Simulation summary

| compound | symmetry | case | method | density of states within about 0.2 eV of the Fermi energy [states/eV per atom] |
|---|---|---|---|---|
| Mo2Ga3 | P4/m | on the lattice of Ta2Ga3 | PBE | 0.883 |